Calculated properties

AM05 run on Pd2AsSe(001) slab in P2_1/c, thickness t = 8.5 Å finished: density of states within about 0.2 eV of the Fermi energy = 0.469 states/eV per atom
r²SCAN run on Ga2Pd7Sc(100) slab in I4/mmm, thickness t = 8.0 Å finished: density of states within about 0.2 eV of the Fermi energy = 0.336 states/eV per atom
PBEsol run on ZnPd4Sc2Y(11-20) slab in R-3m, thickness t = 4.6 Å finished: density of states within about 0.2 eV of the Fermi energy = 0.684 states/eV per atom
PBEsol run on Mn2YGeSi(100) slab in I4mm, thickness t = 3.9 Å (remark: doubtful) finished: density of states within about 0.2 eV of the Fermi energy = 0.773 states/eV per atom
PBEsol run on NiPtCo2(100) slab in I4/mmm, thickness t = 5.4 Å finished: density of states within about 0.2 eV of the Fermi energy = 1.613 states/eV per atom, near-E_F spin polarization = -76.79 %, maximum local spin moment = 1.995 μ_B
HSE12s run on MoHfN2(100) slab in Pnma, thickness t = 13.6 Å finished: density of states within about 0.2 eV of the Fermi energy = 0.247 states/eV per atom
WC run on La3P2S(11-20) slab in P-3m1, thickness t = 4.2 Å finished: density of states within about 0.2 eV of the Fermi energy = 0.369 states/eV per atom
PBEsol run on TaMo3 in P4/nmm finished: density of states within about 0.2 eV of the Fermi energy = 0.444 states/eV per atom
PBEsol run on NiCr4V5(101) slab in P4/mmm, thickness t = 8.5 Å finished: density of states within about 0.2 eV of the Fermi energy = 1.058 states/eV per atom
PBEsol run on Pd2La2Ge, thin (100)-oriented layer, roughly 11 angstroms thick, using the ordered phase's crystallographic axes finished: density of states within about 0.2 eV of the Fermi energy = 0.545 states/eV per atom
SCAN+rVV10 run on VMgN2 in R-3m finished: density of states within about 0.2 eV of the Fermi energy = 0.222 states/eV per atom, average Fermi velocity = 2.312 10⁵ m/s, near-E_F spin polarization = 64.29 %, maximum local spin moment = 0.990 μ_B
r²SCAN+SOC run on GaZn2CuY4(11-20) slab in R-3m, thickness t = 12.4 Å finished: density of states within about 0.2 eV of the Fermi energy = 0.777 states/eV per atom
HSE06 run on Cu4Ni(110) slab in I4/m, thickness t = 7.9 Å finished: density of states within about 0.2 eV of the Fermi energy = 0.304 states/eV per atom
r²SCAN run on La4As2TeS(110) slab in Imma, thickness t = 12.2 Å finished: density of states within about 0.2 eV of the Fermi energy = 0.371 states/eV per atom
r²SCAN run on BiInO2, thin (10-10)-oriented layer, roughly 9 angstroms thick, using the ordered phase's crystallographic axes finished: density of states within about 0.2 eV of the Fermi energy = 0.156 states/eV per atom
vdW-DF3-opt2 run on CuCoTi2(110) slab in Fm-3m, thickness t = 6.3 Å finished: density of states within about 0.2 eV of the Fermi energy = 1.110 states/eV per atom
HSE06 run on Ga2Nb2Ti in P4/mbm finished: density of states within about 0.2 eV of the Fermi energy = 0.524 states/eV per atom
AM05 run on In2Li3(10-11) slab in R-3m, thickness t = 3.9 Å finished: density of states within about 0.2 eV of the Fermi energy = 0.641 states/eV per atom
PBEsol run on La2Zr3Zn2, (11-20) film, about 8 Å thick (on the ordered crystal's own axes), with Lu for the outermost La finished: density of states within about 0.2 eV of the Fermi energy = 1.177 states/eV per atom
HSE06 run on Sc2HfIn3 in P4/mmm, (101) surface, 9.2 Å film finished: density of states within about 0.2 eV of the Fermi energy = 0.603 states/eV per atom
PBEsol run on Heusler ScPd2Al in Fm-3m finished: density of states within about 0.2 eV of the Fermi energy = 0.473 states/eV per atom, average Fermi velocity = 6.365 10⁵ m/s
PBEsol run on Pt2LaMg2 in I4/mmm finished: density of states within about 0.2 eV of the Fermi energy = 0.445 states/eV per atom
r²SCAN run on InTi2N MAX phase(11-20) slab, thickness t = 6.1 Å finished: density of states within about 0.2 eV of the Fermi energy = 0.558 states/eV per atom
HSE06 run on Sn4Au3(100) slab in C2/m, thickness t = 7.5 Å finished: density of states within about 0.2 eV of the Fermi energy = 0.435 states/eV per atom
optB88-vdW run on AgZrMg(110) slab in P4/nmm, thickness t = 11.6 Å finished: density of states within about 0.2 eV of the Fermi energy = 0.780 states/eV per atom
r²SCAN run on SnNiMn(11-20) slab in P6_3/mmc, thickness t = 6.5 Å finished: density of states within about 0.2 eV of the Fermi energy = 0.560 states/eV per atom, near-E_F spin polarization = -27.88 %, maximum local spin moment = 4.197 μ_B
PBEsol run on SnIn8(001) slab in I4/mmm, thickness t = 5.0 Å (remark: doubtful) finished: density of states within about 0.2 eV of the Fermi energy = 0.680 states/eV per atom
PBEsol run on hexagonal magnesium diboride(10-11) slab, thickness t = 12.7 Å finished: density of states within about 0.2 eV of the Fermi energy = 0.258 states/eV per atom
PBEsol run on Rh8Ru, thin (100)-oriented layer, film thickness ~8 Å, {110}-oriented with respect to the parent cubic axes finished: density of states within about 0.2 eV of the Fermi energy = 1.423 states/eV per atom
r²SCAN run on InZnScMg(110) slab in F-43m, thickness t = 21.6 Å (remark: doubtful) finished: density of states within about 0.2 eV of the Fermi energy = 0.374 states/eV per atom
r²SCAN run on Ga2InRhSc4(10-10) slab in R-3m, thickness t = 4.1 Å finished: density of states within about 0.2 eV of the Fermi energy = 0.970 states/eV per atom
PBEsol run on SnAlMg4(101) slab in P4/mmm, thickness t = 7.7 Å finished: density of states within about 0.2 eV of the Fermi energy = 0.257 states/eV per atom